Simulation summary

## silver orthovanadate in #121, electron carriers
HSE06 with spin–orbit coupling results
(S²σ/τ)_max at T = 300 K: 3.5 ×10¹⁰ W/(m K² s)
(S²σ/τ)_max at T = 600 K: 9.7 ×10¹⁰ W/(m K² s)
(S²σ/τ)_max at T = 900 K: 17 ×10¹⁰ W/(m K² s)

## Fe9Co7 in #221
r²SCAN results
phonon cut-off frequency ν_max: 323 cm^-1
⟨ωph⟩: 235 cm^-1
Debye temperature ΘD based on the mean phonon frequency ⟨ω⟩: 451 K
widest phononic band gap: 0 cm^-1
zero-point energy (ZPE): 43.8 meV/atom
heat capacity per unit mass at constant volume and 298 K: 0.390 J/g·K

## CuNiV4O12 in #5, calculated at 300 K
r2SCAN+U results
lattice thermal conductivity κL in the a direction: 2.1 W/m-K
lattice thermal conductivity along the b axis: 2.2 W/m-K
lattice thermal conductivity κl in the c direction: 2.8 W/m-K

## bromine(I) chloride in #63
r2SCAN+rVV10 results
remark: without LO-TO splitting
top zone-centre optical mode: 278 cm^-1